rSCAN run on (001)-oriented B20 CoSi surface, thickness t = 6.6 Å (remark: doubtful: it includes the strain energy of another functional's geometry) finished: surface energy σ = 2.05 J m-2
HSE06 run on AlGaSb2 (P3m1), neutral Sb on the Ga site (Sb_Ga), supercell size: 36 atoms (remark: doubtful) finished: net spin magnetic moment per cell = 0.000 μ_B
PBEsol run on NbMoS4, As substituting for S (next to 2 Mo and 1 Nb) in a sheet, 6.25% As (remark: doubtful: the average over energy may be far from the value at the Fermi level itself, and can even change the other way) finished: average DOS within approximately ±0.4 eV of the Fermi level = 0.506 states/eV per atom
PET-MAD-S 1.6+D3(BJ) (machine-learned potential) run on Ga2InSb3 (Imm2) finished: formation energy = -0.20 eV per atom
PBEsol+U run on HfSTe, two-dimensional (2D) nanosheet, with +2% equibiaxial strain applied in the sheet plane (remark: doubtful) finished: ionization potential = 4.86 eV
PBE+D3(BJ) run on SnGe2Si3N8 (C2), In on the Si site (In_Si) (site 2 of 2), 1 out of 6 (remark: doubtful: it includes the strain energy of another functional's geometry) finished: substitutional energy = 4.52 eV
LDA run on Al2Cu3Ru3 (R-3m), neutral Cu vacancy (V_Cu) (next to 2 Cu and 6 Ru), 32 atoms per supercell, pure elements as reference finished: E_form = 1.26 eV
PBEsol run on SnSi2O6 (C2), Ga on the Sn site (Ga_Sn), 1 out of 4 finished: cell length a = 9.159 angstrom, lattice constant b = 4.883 angstrom, unit cell dimension c = 5.656 angstrom, mean distance between the dopant and its 4 nearest neighbours = 1.827 angstrom, per-atom volume change ΔV/V0 = -0.736 %
LDA run on Ba2ZnGe2O7 (P-421m) (remark: doubtful: it includes the strain energy of another functional's geometry) finished: formation energy = -2.43 eV per atom
PBEsol run on AlAgO2 (P63/mmc), Cd on the Al site (Cd_Al), 1 out of 8 finished: cell length a = 2.940 angstrom, unit cell dimension c = 12.19 angstrom, mean distance between the dopant and its 6 nearest neighbours = 2.145 angstrom, per-atom volume change ΔV/V0 = 4.160 %
PBEsol run on SrIn3 (P63/mmc) finished: mean atomic volume = 27.1 Å³/atom
r2SCAN run on ZrHfO4 (P21/m) (remark: doubtful: it includes the strain energy of another functional's geometry) finished: formation energy = -3.82 eV per atom
PBE+D3 run on Ge3Si3N8 (R-3m), C on the N site (C_N) (next to 2 Ge and 2 Si), doped with 3.12% carbon finished: calculated largest energy gap near the Fermi level = 1.674 eV, calculated E_LUMO − E_HOMO = 0.283 eV
PBEsol run on (100)-oriented Ca2Sr2SiGe surface (Pmn21), thickness t = 7.4 Å (remark: doubtful: the gap is so narrow that the bands may be crossed or inverted) finished: calculated energy gap = 0.04 eV
PBEsol run on Al3GaAs4 (Pm) finished: mean atomic volume = 22.9 Å³/atom
MACE-MPA-0 (machine-learned potential) run on (010)-oriented SbPO4 surface (P21/m), thickness t = 7.3 Å (remark: doubtful) finished: surface energy σ = 0.12 J m-2
r2SCAN run on AgHF2 (R-3m), neutral F vacancy (V_F), 52 atoms per supercell, pure elements as reference (remark: doubtful: it includes the strain energy of another functional's geometry) finished: E_form = 4.31 eV
PBE+D3(BJ) run on MoSSe (Pm) finished: mean atomic volume = 18.5 Å³/atom
PBE+D3(BJ) run on In3GaSe4 (P3m1), Pb substituting for In (site 1 of 3), 8.33% Pb finished: cell length a = 3.984 angstrom, unit cell dimension c = 16.68 angstrom, mean distance between the dopant and its 4 nearest neighbours = 2.851 angstrom, per-atom volume change ΔV/V0 = 1.623 %
r2SCAN run on rocksalt CsF (Fm-3m), Ba on the Cs site (Ba_Cs), 1 out of 16 finished: calculated largest energy gap near the Fermi level = 5.852 eV, calculated E_LUMO − E_HOMO = 0.000 eV; vs expt.: undoped CsF (NaCl structure, Fm-3m): band gap 9.8 eV
LDA run on VMn (Pm-3m), (110) surface, 9.9 Å film (remark: doubtful) finished: surface energy σ = 3.56 J m-2
r2SCAN+D3(BJ)-ATM run on (11-20)-oriented Sn2AuIrZr2 surface (R3m), thickness t = 6.8 Å finished: work function = 4.33 eV
MACE-MPA-0 (machine-learned potential) run on tetragonal TiBaO3, neutral O vacancy (V_O) (2-fold site), 40 atoms per supercell, pure elements as reference finished: E_form = 4.55 eV
PBEsol run on (11-20)-oriented CdGeP2 surface (R3m), thickness t = 6.0 Å finished: average DOS within approximately ±0.2 eV of the Fermi level = 0.349 states/eV per atom
LAK run on AlWZrC (P-6m2) finished: average DOS within approximately ±0.4 eV of the Fermi level = 0.495 states/eV per atom
PBEsol run on Ga6Se5S, two-dimensional (2D) nanosheet finished: calculated energy gap = 2.18 eV
PET-OMat-S (machine-learned potential) run on CaV2As2 (P-3m1) finished: formation energy = -0.56 eV per atom
PBE run on (10-10)-oriented 1T-IrTe2 surface, thickness t = 10.2 Å finished: average DOS within approximately ±0.2 eV of the Fermi level = 0.523 states/eV per atom
LDA run on (11-20)-oriented Zn3CuAg surface (P3m1), thickness t = 4.2 Å finished: work function = 4.16 eV
r2SCAN run on (100)-oriented Ga2NAs surface (Pmn21), thickness t = 3.6 Å finished: electron affinity = 3.33 eV
PBE+D3(BJ) run on KCl, thin film exposing the (110) face, ~8 Å thick, outermost K replaced by Rb finished: ionization potential = 5.01 eV
PBEsol run on InTe (I4/mcm), under +1% of biaxial strain in the (001) plane finished: cell length a = 8.416 angstrom, unit cell dimension c = 7.013 angstrom; vs expt.: unstrained InTe (tetragonal, I4/mcm): a = 8.44, c = 7.2 Å